Ge3N4 (P31c), -2.4% biaxial strain in the (0001) plane, other dimensions held by PBEsol → static εr 10.1; vs observed: Ge3N4 (phase not stated): static permittivity 6.5 (film)
ordered Sc₀.₅In₀.₅N (#166) by r²SCAN → static εr 40.1
layered alpha-lithium aluminum oxide, (0001) biaxial strain, ε = +0.5% by PBEsol → static εr 11.5
cubic perovskite STO, -1.2% strain applied along the [111] axis by LDA → static εr 588.5; vs observed: unstrained SrTiO3 (cubic, Pm-3m): static permittivity 310
β-GaSe (P63/mmc), +1.12% shear strain between [1-100] and [0001] by PBE+D3(BJ) (remark: doubtful) → static εr 10.2; vs observed: unstrained GaSe (hexagonal, P63/mmc): static permittivity 6.18 (along c)
trigonal Se (P3221), +3% uniaxial strain along [11-20] by PBE+D3(BJ) (remark: doubtful) → static εr 23.5; vs observed: unstrained Se (hexagonal (grey, metallic), P3121): static permittivity 8.5 (at 3.3 cm wavelength)
BAlN2 (P3m1) by PBEsol → static εr 10.3
BaAlSiH (#156), ε_biax = +1% in the (0001) plane, all other strains zero by PBE (remark: doubtful) → static εr 20.4